First-principles data

HSE06 run on interstitial H near the interface of Hf₀.₅Zr₀.₅O₂/SiO₂ on Si(001), SiO₂ on the top face of Si(001), in the amorphous SiO₂ 1.3 Å from interface 1, 1-fold Si-coordinated at charge +1, 1-fold at charge -1 (remark: one site in one model; its rebonding leaves an atom further out short of a bond; not converged with the cell's size; its depth differs with its charge; this method missed its lab check; includes rebonding) finished: optical (vertical) transition level ε_opt(0→-1) above the valence band edge of Si = 1.32 eV, structural relaxation energy after vertical charging, q = 0 to q = -1 = 0.74 eV, ΔQ (0/-1) = 12.9 amu^½ Å
HSE06 run on C interstitial close to the Si(001)/Si₄O₅N₂ interface, 0.7 Å into the Si from interface 2, bonded to 1 H + 3 Si at charge +2, bonded to 3 Si at charge -2 (remark: one site in one model; the defect moves or rebonds away from this site; this method missed its lab check) finished: optical (vertical) transition level ε_opt(+2→+1) above the valence band edge of Si = 0.46 eV, structural relaxation energy after vertical charging, q = +2 to q = +1 = 0.31 eV, optical (vertical) transition level ε_opt(+1→+2) above the valence band edge of Si = -0.08 eV, structural relaxation energy after vertical charging, q = +1 to q = +2 = 0.23 eV, ΔQ (+2/+1) = 2.1 amu^½ Å